Computed values

[PBE0-D3(BJ)] gas-phase reaction Ru(CH2CHCHCH2)(CO)3 → Ru(CH2CHCHCH2)(CO)2 + CO (remark: the same calculation in ωB97M-V missed its lab check): reaction enthalpy at 298 K = 178.7 kJ/mol, reaction entropy at 298 K and 1 bar = 163 J/(mol K)
[r2SCAN-D4//PBE0-D3(BJ)] the gas-phase reaction SiH(NMe2)3 + H2O → Si(NMe2)3(OH) + H2: reaction enthalpy at 298 K = -108.7 kJ/mol
[r2SCAN-D4//PBE0-D3(BJ)] gas-phase reaction PH2(tBu) → P(tBu) + H2 (remark: not checked against measurements): reaction enthalpy at 298 K = 215.1 kJ/mol
[ωB97M-V//ωB97X-D3(BJ)] gas-phase reaction MoOCl4 + Si(NH2)(OSiH3)3 → Mo(OSi(OSiH3)3)(NH2)Cl4, second reactant: a molecular model of an amino group on oxide; surface modeled: silicon oxynitride (remark: not checked against measurements): reaction enthalpy at 298 K = -6.7 kJ/mol, Gibbs energy of reaction at 100 °C and 1 bar = 72.0 kJ/mol, Gibbs energy of reaction at 200 °C and 1 bar = 93.3 kJ/mol, Gibbs energy of reaction at 300 °C and 1 bar = 114.6 kJ/mol, Gibbs energy of reaction at 400 °C and 1 bar = 135.7 kJ/mol
[CCSD(T)//PBE0-D3(BJ)] gas-phase reaction ZrEtCl3 → ZrHCl3 + C2H4 (remark: not checked against measurements): reaction enthalpy at 298 K = 136.3 kJ/mol
[CCSD(T)//ωB97X-D3(BJ)] the gas-phase oxidative addition RhCl(CO)2 + NH3 → RhH(NH2)Cl(CO)2 (remark: the same calculation in ωB97M-V missed its lab check on transition metals' reaction enthalpies): reaction enthalpy at 298 K = 25.5 kJ/mol
[CCSD(T)//PBE0-D3(BJ)] gas-phase reaction Zn(nPr)2 → ZnH(nPr) + propene (remark: not checked against measurements): reaction enthalpy at 298 K = 100.9 kJ/mol
[r2SCAN+rVV10//PBE0-D3(BJ)] gas-phase reaction WO2F → WOF + O (remark: not checked against measurements): reaction enthalpy at 298 K = 705.7 kJ/mol
[ωB97M-V//ωB97X-D3(BJ)] gas-phase oxidative addition of CH3OH to Ir(acac)(CO) to give IrH(CH3O)(acac)(CO), acac: acetylacetonate (remark: this method missed its lab check on transition metals' reaction enthalpies): reaction enthalpy at 298 K = -120.4 kJ/mol, Gibbs energy of reaction at 100 °C and 1 bar = -57.5 kJ/mol, Gibbs energy of reaction at 200 °C and 1 bar = -40.3 kJ/mol, Gibbs energy of reaction at 300 °C and 1 bar = -23.2 kJ/mol, Gibbs energy of reaction at 400 °C and 1 bar = -6.2 kJ/mol
[PBE0-D3(BJ)//ωB97X-D3(BJ)] gas-phase reaction Al(CH3CH(CH3)O)(CH3)2 + B(OH)(OSiH3)2 → Al(OB(OSiH3)2)(CH3)2 + CH3CH(CH3)OH, second reactant: a molecular model of boron's hydroxyl; surface modeled: silica (remark: not checked against measurements; the pair has a much lower bound form, so the molecule may stay on the site instead; the new group bends back onto the metal, which a surface may not allow): reaction enthalpy at 298 K = -16.9 kJ/mol
[ωB97M(2)//PBE0-D3(BJ)] gas-phase reaction Al(C2H5)I2 → AlI2 + C2H5 (remark: not checked against measurements): reaction enthalpy at 298 K = 317.7 kJ/mol
[ωB97M-V//ωB97X-D3(BJ)] reaction of GeCl4 with CH3OH to form GeCl3OCH3 and HCl in the gas phase: reaction enthalpy at 298 K = 15.5 kJ/mol, Gibbs energy of reaction at 100 °C and 1 bar = 15.9 kJ/mol, Gibbs energy of reaction at 200 °C and 1 bar = 16.4 kJ/mol, Gibbs energy of reaction at 300 °C and 1 bar = 16.7 kJ/mol, Gibbs energy of reaction at 400 °C and 1 bar = 17.1 kJ/mol
[r2SCAN-D4//ωB97X-D3(BJ)] gas-phase reaction Mo(CO)5 + SiH3NHSiH3 → MoH(N(SiH3)2)(CO)5, second reactant: a molecular model of an imide bridge; surface modeled: silicon nitride (remark: not checked against measurements; the product's new H bridges the metal and a ligand's carbon): reaction enthalpy at 298 K = 49.6 kJ/mol
[PBE0-D3(BJ)] gas-phase reaction NbBr3 → NbBr2 + Br (remark: not checked against measurements): reaction enthalpy at 298 K = 354.6 kJ/mol, reaction entropy at 298 K and 1 bar = 119 J/(mol K)
[r2SCAN-D4//ωB97X-D3(BJ)] silylation channel of the gas-phase Ga(CH3)3 + SiH4 reaction leading to Ga(SiH3)(CH3)2 + CH4 (remark: not checked against measurements): reaction enthalpy at 298 K = -29.8 kJ/mol
[PBE0-D3(BJ)//ωB97X-D3(BJ)] ligand-exchange pathway from SiHCl3 + SiH2Cl2 to SiCl4 + SiH3Cl in the gas phase (remark: not checked against measurements): reaction enthalpy at 298 K = 7.1 kJ/mol
[r2SCAN+rVV10//PBE0-D3(BJ)] the gas-phase reaction Al(CH3CH(CH3)O)(N(CH3)2)2 → Al(CH3CH(CH2)O)(N(CH3)2) + HN(CH3)2 (remark: not checked against measurements): reaction enthalpy at 298 K = 175.2 kJ/mol
[PBE0-D3(BJ)] gas-phase reaction MoO2(acac)2 → MoO(acac)2 + O, acac: acetylacetonate (remark: not checked against measurements; a ground state's spin is unsure): reaction enthalpy at 298 K = 511.1 kJ/mol, reaction entropy at 298 K and 1 bar = 143 J/(mol K)
[CCSD(T)//PBE0-D3(BJ)] gas-phase reaction AlH2Cp → AlH2 + Cp (remark: not checked against measurements): reaction enthalpy at 298 K = 334.8 kJ/mol
[rev-vdW-DF2//PBE0-D3(BJ)] the gas-phase reaction Al(C2H5)2Cp → Al(C2H5)Cp + C2H5 (remark: not checked against measurements): reaction enthalpy at 298 K = 277.0 kJ/mol
[ωB97M(2)//PBE0-D3(BJ)] gas-phase reaction MoO2F2 + H2 → MoO2HF + HF (remark: not checked against measurements): reaction enthalpy at 298 K = 116.3 kJ/mol
[RPBE//PBE0-D3(BJ)] gas-phase reaction AlCpI2 → AlCpI + I (remark: not checked against measurements): reaction enthalpy at 298 K = 260.0 kJ/mol
[CCSD(T)//PBE0-D3(BJ)] gas-phase reaction Sc(Me-amd)Cp2 → ScHCp2 + CH3NC(CH3)NCH2, Me-amd: N,N'-dimethylacetamidinate (remark: not checked against measurements): reaction enthalpy at 298 K = 331.3 kJ/mol
[r2SCAN+rVV10//PBE0-D3(BJ)] gas-phase reaction AlH(CH3)F → AlH(CH3) + F (remark: not checked against measurements): reaction enthalpy at 298 K = 658.8 kJ/mol
[r2SCAN-D4//ωB97X-D3(BJ)] the gas-phase oxidative addition CuCl + HCl → CuHCl2 (remark: the same calculation in ωB97M-V missed its lab check on transition metals' reaction enthalpies; a species has a lower, rearranged form; a species is a high-lying triplet, not what would really form): reaction enthalpy at 298 K = 88.3 kJ/mol
[r2SCAN-D4//ωB97X-D3(BJ)] the gas-phase ligand exchange Ir(MeCp)(cod) + AlH3 → IrH(cod) + AlH2(MeCp), cod: 1,5-cyclooctadiene (remark: not checked against measurements): reaction enthalpy at 298 K = 126.5 kJ/mol
[ωB97M-V//PBE0-D3(BJ)] gas-phase reaction TaCl4(NEtMe) → TaHCl4 + MeN=CHMe (remark: not checked against measurements): reaction enthalpy at 298 K = 189.3 kJ/mol, Gibbs energy of reaction at 298 K and 1 bar = 139 kJ/mol, Gibbs energy of reaction at 500 K and 1 bar = 102 kJ/mol, Gibbs energy of reaction at 700 K and 1 bar = 66 kJ/mol
[r2SCAN+rVV10//PBE0-D3(BJ)] gas-phase reaction Zr(N(CH3)2)4 → Zr(CH3NCH2)(N(CH3)2)2 + HN(CH3)2 (remark: not checked against measurements): reaction enthalpy at 298 K = 231.6 kJ/mol
[optB88-vdW//PBE0-D3(BJ)] the gas-phase reaction Al(N(CH3)2)2(acac) → Al(N(CH3)2)2 + acac, acac: acetylacetonate (remark: not checked against measurements): reaction enthalpy at 298 K = 539.6 kJ/mol
[PW6B95-D3(BJ)//ωB97X-D3(BJ)] gas-phase reaction Al(CH3)3 + Si(NH2)4 → Al(NHSi(NH2)3)(CH3)2 + CH4, second reactant: a molecular model of an amino group; surface modeled: silicon nitride (remark: not checked against measurements; the new group bends back onto the metal, which a surface may not allow): reaction enthalpy at 298 K = -165.0 kJ/mol
[r2SCAN+rVV10//PBE0-D3(BJ)] gas-phase reaction CH3CH2OH → CH2OH + CH3 (remark: not checked against measurements): reaction enthalpy at 298 K = 330.5 kJ/mol
[r2SCAN+rVV10//PBE0-D3(BJ)] gas-phase reaction POF3 → PF2O + F (remark: not checked against measurements): reaction enthalpy at 298 K = 580.2 kJ/mol